DFT results

BaInAsO (Pmc21, #26), conduction electrons by HSE06+SOC → thermopower S with 1e+18 carriers/cm³ at 600 K -437 μV/K, thermopower S with 1e+19 carriers/cm³ at 600 K -245 μV/K, thermopower S with 1e+20 carriers/cm³ at 600 K -92 μV/K
SnGeO3 (P21/c, #14), conduction electrons by r²SCAN+SOC → thermopower S with 1e+18 carriers/cm³ at 600 K -523 μV/K, thermopower S with 1e+19 carriers/cm³ at 600 K -327 μV/K, thermopower S with 1e+20 carriers/cm³ at 600 K -148 μV/K, thermopower S with 1e+21 carriers/cm³ at 600 K -51 μV/K
antiperovskite Sm3AlC, conduction electrons by r²SCAN+SOC (remark: The undoped crystal's own electrons and holes change the coefficient by 10 μV/K or more up to 10²¹ per cm³ at 300 K, up to 10²¹ at 600 K and up to 10²¹ at 900 K, and the second set's often at heavier doping and lower temperature too. Those values, of which some even have their sign reversed, hang on the overlap, and on giving electrons and holes the same relaxation time. r2SCAN can close a real gap) → thermopower S with 1e+18 carriers/cm³ at 600 K 16 μV/K, thermopower S with 1e+19 carriers/cm³ at 600 K 15 μV/K, thermopower S with 1e+20 carriers/cm³ at 600 K 5 μV/K, thermopower S with 1e+21 carriers/cm³ at 600 K -63 μV/K
TlYS2 (R-3m, #166), conduction electrons by r²SCAN+SOC → thermopower S with 1e+18 carriers/cm³ at 600 K -696 μV/K, thermopower S with 1e+19 carriers/cm³ at 600 K -498 μV/K, thermopower S with 1e+20 carriers/cm³ at 600 K -302 μV/K, thermopower S with 1e+21 carriers/cm³ at 600 K -125 μV/K
BaWN3 (C2/m, #12), free holes by HSE06+SOC → thermopower S with 1e+18 carriers/cm³ at 600 K 791 μV/K, thermopower S with 1e+19 carriers/cm³ at 600 K 593 μV/K, thermopower S with 1e+20 carriers/cm³ at 600 K 396 μV/K, thermopower S with 1e+21 carriers/cm³ at 600 K 203 μV/K
Ag3(SO4)F (P-43m), holes by r²SCAN+SOC (remark: The undoped crystal's own electrons and holes change the coefficient by 10 μV/K or more up to 10¹⁸ per cm³ at 900 K, and the second set's often at heavier doping and lower temperature too. Those values hang on the gap, and on giving electrons and holes the same relaxation time. r2SCAN usually makes a gap too narrow. HSE06 gives these bands a gap of 2.55 eV) → thermopower S with 1e+18 carriers/cm³ at 600 K 774 μV/K, thermopower S with 1e+19 carriers/cm³ at 600 K 576 μV/K, thermopower S with 1e+20 carriers/cm³ at 600 K 380 μV/K, thermopower S with 1e+21 carriers/cm³ at 600 K 206 μV/K
CsSrF3 (Pm-3m, #221), free holes by HSE06+SOC → thermopower S with 1e+18 carriers/cm³ at 600 K 899 μV/K, thermopower S with 1e+19 carriers/cm³ at 600 K 701 μV/K, thermopower S with 1e+20 carriers/cm³ at 600 K 503 μV/K, thermopower S with 1e+21 carriers/cm³ at 600 K 304 μV/K
AgZnAsO4 (I-4, #82), conduction electrons by r²SCAN+SOC → thermopower S with 1e+18 carriers/cm³ at 600 K -452 μV/K, thermopower S with 1e+19 carriers/cm³ at 600 K -258 μV/K, thermopower S with 1e+20 carriers/cm³ at 600 K -96 μV/K